HSE06-D3(BJ)//r²SCAN+rVV10 with a ωB97M-V cluster correction gives the reaction SiH3(g) + H* → SiH4(g) (abstraction by a radical) at a surface Ge atom next to Si on H-terminated Si(001)-(2×1) (2.36 nm² cell) (remark: r2SCAN+rVV10 missed its lab check on barriers; no saddle was found) a max(E_j − E_i) over all states i and later states j of the reaction path, including the desorbed state of 0.30 eV.

ωB97X-D3(BJ) predicts that the homogeneous gas-phase protolytic reaction between MoOCl4 and HCOOH producing MoO(HCOO)Cl3 and HCl has a Mo-O bond length in the first product (bond formed by the reaction) of 2.04 Å, a MBO of the newly formed Mo–O bond in product 1 of 1.02, a Mo Hirshfeld charge (first product) of 0.86 e, a newly formed H–Cl bond distance in product 2 of 1.28 Å and a Mayer bond order (MBO) of the newly formed H–Cl bond in the second product of 0.99.

HSE06 on r²SCAN geometries gives the recoil ejection of O from the surface of rearranged form of α-cristobalite SiO2(101) with NH2 (kick along the outward normal to the O atom, which has 2 O-Si bonds to the surface and lies 2.29 Å below the highest atom, 1.63 nm² cell at 0 K) (remark: not checked against measurements) an energy required to fully detach neutral O without re-optimisation of any atomic positions of 9.26 eV.

HSE06 gives the O_i-H_i associate in InGaZnO4 (indium gallium zinc oxide) (No. 10) (Ga and Zn ordered in rows, charge 0, spin 1/2, about C1 symmetry, nucleus: In with 6 O at 2.16 to 2.24 Å, 5.07 Å from the atom with the most spin) (remark: this charge is never the stable one; the isotropic part lacks core polarization) a ¹¹⁵In HFC tensor principal value closest to zero of -5.36 MHz, a principal ¹¹⁵In hyperfine coupling constant of intermediate magnitude of -5.44 MHz and a largest-magnitude principal value of the ¹¹⁵In hyperfine tensor of -5.70 MHz.

LAK on r²SCAN geometries gives an O atom (bonded to 3 Ga; 2.55 Å from the defect) at an O vacancy holding one H (charge -1; as H on metal; the missing O was bonded to 3 Ga; nearest metals Ga at 1.5 Å, Ga at 1.7 Å, Ga at 2.2 Å, Ga at 2.9 Å and Ga at 3.4 Å) in amorphous Ga2O3 (remark: such values missed their lab check; a learned potential made the glass; metals trap two of the electrons, and in HSE06 such forms are almost never as stable as charge +1; includes a lasting rearrangement of the glass) a ¹⁷O quadrupole coupling constant (C_Q) of 5.84 MHz.

rev-vdW-DF2//r²SCAN+rVV10 predicts that H2O adsorbed on Si(100)-(2×1), with one OH and one H on each dimer, and every OH on the same side of the row (coverage 0.85 per nm², intact) (remark: not checked against measurements) has an energy of adsorption, negative when adsorption is favorable of -0.66 eV.

r²SCAN+rVV10//rev-vdW-DF2 predicts that IrF4* → IrF3* + F* on Al/Ir-terminated IrAl(110) (remark: the same calculation in rev-vdW-DF2 missed its lab check; the saddle has no imaginary mode on a rigid slab; further bonds break past the saddle) has an activation energy from the adsorbed reactant of 0.70 eV.

r²SCAN + T-matrix and Boltzmann transport predicts that F_C in 4H-SiC (4H polytype, hexagonal (h) C site, charge +1, F relaxed off the site, no free-carrier scattering, averaged over directions) (remark: this method missed its lab check on dopants that give free carriers; the defect's scattering is probably a little low) has a lattice thermal conductivity at 300 K for a defect concentration of 1 × 10¹⁷ cm⁻³ of 426 W/(m K), a κ_ph (T = 300 K, n_def = 1 × 10¹⁸ cm⁻³) of 407 W/(m K), a phononic thermal conductivity at 300 K with 1 × 10¹⁹ defects per cubic centimetre of 315 W/(m K) and a lattice heat conductivity for 1 × 10²⁰ defects per cubic centimetre at 300 K of 164 W/(m K).

DD-PBE0 gives V_O defect in amorphous In-Ga oxide, In/Ga = 2/1 (180-atom sample no. 3) (remark: a learned potential made the glass; not checked against measurements) a trap depth below E_C of the (+2/0) level, with the energetically preferred site taken for each charge of -0.04 eV.

ωB97X-D3(BJ) gives the gas-phase oxidative addition Rh(C2H4)Cp + SiH2Cl2 → Rh(SiH2Cl)(C2H4)CpCl a Si–Cl distance in the product (broken bond) of 2.69 Å, a Si–Cl Mayer bond order in the product (broken bond) of 0.22, a distance between the newly bonded Rh and Si atoms in the product of 2.31 Å, a MBO of the newly formed Rh–Si bond in the product of 0.79, a distance between the newly bonded Rh and Cl atoms in the product of 2.34 Å and a MBO of the newly formed Rh–Cl bond in the product of 0.76.

r²SCAN + dilute-defect thermodynamics predicts that Si_Y in YSi (yttrium silicide) (No. 63) (lowest such form found) (remark: not checked against measurements; uses lower magnetic states in which it wasn't relaxed) has an effective formation energy at 300 °C in the stoichiometric crystal of 2.72 eV, an Arrhenius formation energy at 300 °C in Si-rich material (0.2 at.% excess Si) of -0.02 eV and an Arrhenius formation energy at 300 °C in Y-rich material (0.2 at.% excess Y) of 6.88 eV.

r²SCAN predicts that Si3Ge:Sb (P-4m2, [Sb] = 7.5×10²⁰ cm⁻³, 2.08% of Si sites) (ordered alloy, periodic array of neutral dopants, site beside 2 Si and 2 Ge, at the undoped r2SCAN lattice, site symmetry mm2, no spin-orbit coupling) (remark: not checked against measurements; another form is close in energy, and other methods may prefer it) has an energy of the conduction valley at 0.33 of the way from Γ to Z relative to the band edge (undoped host) of 0.189 eV and a change on doping in the energy of the conduction valley at 0.33 of the way from Γ to Z relative to the band edge of -0.009 eV.